Calculated properties

1. alpha-alumina in R-3c, no. 167, aluminum vacancy (VAl), charge -1, spin 1, about C1 symmetry, nucleus: Al with 6 O at 1.83 to 1.99 Å, 1.93 Å from the atom with the most spin: HSE06 (remark: the isotropic part lacks core polarization) principal ²⁷Al hyperfine value (smallest in size) -10.7 MHz, principal ²⁷Al hyperfine value (middle in size) -12.5 MHz, principal ²⁷Al hyperfine value (largest in size) -12.8 MHz
2. AlN (aluminum nitride), arsenic-on-aluminum substitution (AsAl), charge -1, spin 1/2, about Cs symmetry, nucleus: Al with 4 N at 1.82 to 1.91 Å, 3.43 Å from the atom with the most spin: HSE06 (remark: this charge is never the stable one; the isotropic part lacks core polarization) principal ²⁷Al hyperfine value (smallest in size) -4.22 MHz, principal ²⁷Al hyperfine value (middle in size) -6.90 MHz, principal ²⁷Al hyperfine value (largest in size) -7.81 MHz